Computed values

| Crystal | Space group | Method | Result |
|---|---|---|---|
| calcium fluosilicate (CaSiF6) | R-3, no. 148 | hybrid DFT (HSE06) | calculated E_gap 10.15 eV |
| CsRb2P (cesium rubidium phosphide) | P63mc, no. 186 | hybrid DFT (HSE06) | calculated direct band gap 0.80 eV |